First-principles data

Formula, Case, Functional, Remark, Standard deviation over atoms of the initial-state Si 2p shift [eV]
SiO2 on relaxed Si0.25Ge0.75(001), mean line of the regular Si atoms inside the Si0.25Ge0.75 in a stack, PBEsol on HSE06 geometries, one small model of the interface; the alloy is an ordered stand-in; the frozen core made Si's shifts 12% too large in test molecules, 0.06
coherently strained GaP on (001) silicon, mean line of the regular Si atoms inside the Si in a stack, PBEsol on HSE06 geometries, one small model of the interface; the frozen core made Si's shifts 12% too large in test molecules, 0.02
amorphous SiO₂ with an amorphous Hf₀.₅Zr₀.₅O₂ overlayer, mean line of the regular Si atoms inside the amorphous SiO2 in a stack, PBEsol on HSE06 geometries, one small model of the interface; the frozen core made Si's shifts 12% too large in test molecules, 0.19
bilayer model 2 of a-HfO₂ on top of a-SiO₂, mean line of the regular Si atoms inside the amorphous SiO2 in a stack, PBEsol on HSE06 geometries, one small model of the interface; the frozen core made Si's shifts 12% too large in test molecules, 0.17
Al₂O₃/SiO₂/Si(001), mean line of the regular Si atoms inside the amorphous SiO2 on the channel's lower face in a stack, PBEsol on HSE06 geometries, one small model of the interface; the frozen core made Si's shifts 12% too large in test molecules, 0.39
(110)Si/SiO₂ structure, mean line of the regular Si atoms inside the amorphous SiO2 in a stack, PBEsol on HSE06 geometries, one small model of the interface; the frozen core made Si's shifts 12% too large in test molecules, 0.13
Al₂O₃ on a 4H-SiC(0001) substrate, mean line of the regular Si atoms inside the 4H-SiC in a stack, PBEsol on HSE06 geometries, one small model of the interface; the frozen core made Si's shifts 12% too large in test molecules, 0.06
ZrO₂/SiO₂/Si(001), mean line of the regular Si atoms inside the amorphous SiO2 on the channel's lower face in a stack, PBEsol on HSE06 geometries, one small model of the interface; the frozen core made Si's shifts 12% too large in test molecules, 0.51
(111)Si/Si₃N₄ structure, mean line of the regular Si atoms inside the amorphous Si3N4 in a stack, PBEsol on HSE06 geometries, one small model of the interface; the frozen core made Si's shifts 12% too large in test molecules, 0.29
SiO2 on 3C-SiC(001), mean line of the regular Si atoms inside the 3C-SiC in a stack, PBEsol on HSE06 geometries, one small model of the interface; the frozen core made Si's shifts 12% too large in test molecules, 0.05
nitrided SiO2 on Si0.75Ge0.25(110) strained to Si, mean line of the regular Si atoms inside the Si0.75Ge0.25 in a stack, PBEsol on HSE06 geometries, one small model of the interface; the frozen core made Si's shifts 12% too large in test molecules, 0.05
HfO2/SiO2 on Si(001), mean line of the regular Si atoms inside the amorphous SiO2 on the channel's upper face in a stack, PBEsol on HSE06 geometries, one small model of the interface; the frozen core made Si's shifts 12% too large in test molecules, 0.21